compound  space group  method  mean distance from the Zr site to its 5 nearest neighbours [Å]
monoclinic hafnium zirconate  P21/m  PBEsol  2.097
monoclinic Ba3Al2ZrO8  Cm  PBEsol  2.251